DFT results

Mg3O7Zn4 [R3m, No. 160], ordered, space group R3m, 29% unlike pairs; SevenNet-l3i5 (machine-learned potential); single-crystal elastic constant C44: 36.03 GPa; VRH Poisson's ratio: 0.348; polycrystalline P-wave velocity: 6.483 km s⁻¹; v_t (polycrystal): 3.133 km s⁻¹; θ_D from the mean sound velocity: 453.7 K
TlNbC2 [P63mc]; MACE-MPA-0+D3(BJ) (machine-learned potential); single-crystal elastic constant C44: 9.63 GPa; VRH Poisson's ratio: 0.361; polycrystalline P-wave velocity: 3.525 km s⁻¹; v_t (polycrystal): 1.644 km s⁻¹; θ_D from the mean sound velocity: 218.6 K
AlN3Sc2 [P-3m1, No. 164]; SevenNet-l3i5 (machine-learned potential); single-crystal elastic constant C44: 104.1 GPa; VRH Poisson's ratio: 0.282; polycrystalline P-wave velocity: 9.031 km s⁻¹; v_t (polycrystal): 4.980 km s⁻¹; θ_D from the mean sound velocity: 755.7 K
Ba2H6Zn [I4/mmm, No. 139]; PET-MAD-S 1.6 (machine-learned potential); single-crystal elastic constant C44: 37.53 GPa; VRH Poisson's ratio: 0.181; polycrystalline P-wave velocity: 4.050 km s⁻¹; v_t (polycrystal): 2.528 km s⁻¹; θ_D from the mean sound velocity: 347.8 K